Computed values

At the r2SCAN+SOC level, the (110) face of Ag4Au [#139] (6.1 Å film) shows a work function of 4.40 eV.

According to r2SCAN meta-GGA, the neutral point defect V_Ta (next to 8 W) in W11NbTa4 [#115] (32-atom cell) has a mean outward shift of the defect site's first shell of neighbours of -0.053 Å and a largest shift of a host atom of 0.061 Å.

According to r2SCAN+rVV10, Ti substituting for Fe in Cs4KLiFe2F12 [R-3m] (1 in 4) (remark: doubtful: it includes the strain energy of another functional's geometry) has a substitution energy of -4.23 eV.

At the DFT-LDA level, body-centered cubic W shows a density of states within about 0.4 eV of the Fermi level of 0.472 states/eV per atom.

According to r2SCAN meta-GGA, ordered FeSi0.75Ge1.25 [#5] has a bulk modulus of 135 GPa.

At the DFT (PBEsol) level, RhLaGe [#12] shows a volume of 21.4 Å³/atom.

According to WC, the (101) face of body-centered tetragonal Sn [#139] (7.7 Å film) (remark: doubtful) has a density of states within about 0.2 eV of the Fermi level of 0.509 states/eV per atom.

At the DFT (PBEsol) level, the point defect Ca_Pt (site 3 of 3) in tetragonal AlPt3 [#127] (1 in 24) (remark: doubtful: a label or description may not fit the structure that was computed) shows a substitution energy of -0.04 eV.

At the rVV10 level, Pt3Zr2Se10 [#12] (remark: doubtful: the gap is so narrow that the bands may be inverted) shows a hole mass (harmonic mean over directions) of 0.682 m_e.

According to r2SCAN+D4, a neutral Ba vacancy in Cs2BaThS4 [P2/m] (32-atom cell, from the pure elements) has a defect formation energy of 8.10 eV.

According to DFT (PBEsol), AgPd2Sc2 [#127] has a volume of 17.9 Å³/atom.

According to r2SCAN+SOC, the (100) surface of La4Pd2Ag5 [P2/m] (7.4 Å film) has a calculated band gap of 0.00 eV.

At the DFT (PBEsol) level, the neutral point defect Bi_Y in Bi3Y4 [#220] (28-atom cell, Y-rich) shows a defect formation energy of 3.52 eV.

At the DFT-LDA level, a neutral In-on-As antisite in In3As2Sb [P-3m1] (24-atom cell) shows a density of states within about 0.4 eV of the Fermi level of 0.465 states/eV per atom.

According to DFT (PBEsol), HgGeO3 [#167] has a reflectance at 589 nm of 21.14 %, a refractive index at 589 nm of 2.655, an extinction coefficient at 589 nm of 0.328, a refractive index at 193 nm of 1.988 and an extinction coefficient at 193 nm of 0.839.

According to DFT (PBEsol), the (010) face of GaZnMg [#12] (8.5 Å film) has a work function of 4.35 eV.

At the DFT (PBEsol) level, the (010) face of Cd3S2Te [#44] (19.3 Å film) shows an electron affinity of 4.51 eV.

At the DFT (PBEsol) level, the (110) surface of Co2Ni [I4/mmm] (8.6 Å film) shows a net moment of 1.40 μB/atom.

At the HSE06 hybrid DFT level, PbTi2Ba3O9 [#164] shows a calculated widest gap near the Fermi level of 3.342 eV and a calculated gap between filled and empty levels of 3.342 eV.

According to HSE06 hybrid DFT, the neutral point defect V_Co (site 2 of 3) in Al6PtCo5 [#65] (36-atom cell, from the pure elements) (remark: doubtful: it includes the strain energy of another functional's geometry) has a defect formation energy of 1.49 eV.

According to r2SCAN meta-GGA, the neutral point defect S_Au in CoAuS2 [#13] (32-atom cell, from the pure elements) has a defect formation energy of 0.89 eV.

According to DFT (PBEsol), the neutral point defect V_Si in Hg4SiSe6 [#9] (44-atom cell) has a calculated gap between filled and empty levels of 0.128 eV.

At the PBEsol+DMFT level, the (110) face of PtCo2 [#139] (5.6 Å film) shows a calculated band gap of 0.00 eV.

According to r2SCAN meta-GGA, the (110) face of AlNi2Ta [#225] (8.4 Å film) has a work function of 4.51 eV.

According to PET-OMat-S (machine-learned potential), SnPbSSe [#8] (remark: without LO-TO splitting) has a top optical phonon of 237 cm-1.

At the DFT (PBEsol) level, the neutral point defect La_i in AgLaOSe [#129] (32-atom cell) (remark: doubtful) shows a net spin moment of the cell of 0.388 μB and a largest spin moment on one atom of 0.029 μB.

At the r2SCAN meta-GGA level, a sheet of PbGeI4 [C2/m] (1 layer) shows an ionization energy of 6.33 eV.

At the DFT (PBEsol) level, the point defect P_Se (3-fold site) in a sheet of Ta2PtS2Se4 (25% P) shows a density of states within about 0.4 eV of the Fermi level of 0.365 states/eV per atom.

At the r2SCAN+SOC level, the (10-11) surface of Li6UO6 [R-3m] (15.5 Å film) shows an electron affinity of 2.58 eV.

At the r2SCAN0 level, the point defect Br_Cl (site 2 of 2) in NiRb2Cl5 [#107] (1 in 20) shows a calculated widest gap near the Fermi level of 2.021 eV, a calculated gap between filled and empty levels of 2.021 eV, a net spin moment of the cell of 4 μB and a largest spin moment on one atom of 1.305 μB.

According to r2SCAN meta-GGA, Ge3P4 [#215] has a lattice constant a of 5.227 Å.

At the r2SCAN meta-GGA level, Cd substituting for Cu in Ti2CoCu [Fm-3m] (1 in 8) shows a density of states within about 0.4 eV of the Fermi level of 1.109 states/eV per atom.